DFT results

[r2SCAN+rVV10] ClF3 adsorbed on H-terminated Ge(100)-(2×1) with one H per dimer atom, undissociated, 0.78 molecules/nm² (remark: at best metastable, as a reacted form is lower in r2SCAN+rVV10): deformation energy of the surface = 0.19 eV, deformation energy of the adsorbate = 0.42 eV, interaction energy of the deformed adsorbate and surface = -1.16 eV, nonlocal dispersion term of the adsorption energy = -0.19 eV, zero-point energy change on adsorption = -0.01 eV, highest harmonic wavenumber of the adsorbate = 610 cm-1